At the HSE06 level, the (11-20) facet of hexagonal Ta₂MoCrN₄ in P-6m2 (4.2 Å film) shows an electron work function of 3.62 eV.
According to PBEsol, the neutral v_{Fe} defect (next to 8 Al and 4 Fe) in monoclinic Fe₃Al₄ in C2/m (42-atom cell) has a mean radial shift ⟨Δr⟩ of the defect's first neighbours (negative if inward) of -0.004 Å and a largest host-atom relaxation distance of 0.063 Å.